First-principles data

* gas-phase reaction AlCl2(NHtBu) → AlCl2 + NHtBu: CCSD(T)//PBE0-D3(BJ) (remark: not checked against measurements) bond dissociation enthalpy at 298 K 421.3 kJ/mol
* the gas-phase reaction [CdMe2]2 → 2 CdMe2: ωB97M(2)//PBE0-D3(BJ) (remark: not checked against measurements; the dimer is a loose pair) dissociation enthalpy at 298 K 9.4 kJ/mol
* the gas-phase dissociative electron attachment e⁻ + IrF3(NH2) → IrF3⁻ + NH2: B2GP-PLYP-D3(BJ)//ωB97X-D3(BJ) (remark: not checked against measurements; a ground state's spin is unsure) thermochemical threshold energy at 0 K 0.19 eV
* S at the coincidence interface of Rh(111) with Ti(0001), one solute atom per 1.00 nm², matched at 16:13 surface cells, rotated by 13.9°, Ti strained by 1.6% and 1.6%: DFT-PBEsol (remark: the same calculation in r2SCAN missed its lab check; an idealized interface, with no sites tried inside the Ti; a lower, rearranged form isn't counted; the conductor would break within itself first) Rice-Wang change in the work of separation per solute atom (negative if embrittling) (solute on the Ti fracture surface) -3.10 eV